DFT results

Al1 Mn5 (P2/m), (001) face / r2SCAN / E_surf 1.73 J m⁻²
AgCu2SbTe4 (I-42m), (110) surface / r2SCAN / E_surf 0.28 J m⁻²
CoGaGe (P21/m), (001) surface, no spin / r2SCAN / E_surf 1.02 J m⁻²
C3 Ca3 Cl2 (Cmcm), (010) face / r2SCAN / E_surf 0.63 J m⁻²
TaPd12In3 (Cmmm), (010) surface / r2SCAN / E_surf 1.42 J m⁻²
B1 Cu1 Ir1 (Fdd2), (110) face / r2SCAN / E_surf 1.82 J m⁻²
rock-salt CrN (Fm-3m), (331) surface / r²SCAN+U / E_surf 3.34 J m⁻²
GeC6P2H18Cl4 (P21/c), (001) surface / r²SCAN+rVV10 / E_surf 0.13 J m⁻²
Mg1 Ni4 O8 (R-3m), (0001) face / r²SCAN+U (remark: may be polar) / E_surf 1.34 J m⁻²
8H-SiC, (21-30) face / r²SCAN+rVV10 / E_surf 3.64 J m⁻²; vs experiment: SiC (hexagonal, P63mc): mean surface energy 3 J/m²
PuNi3-type YIr3, (10-14) face / r2SCAN / E_surf 2.23 J m⁻²
Bi1 Se2 (R-3m), (11-26) face / r²SCAN+D4 / E_surf 0.12 J m⁻²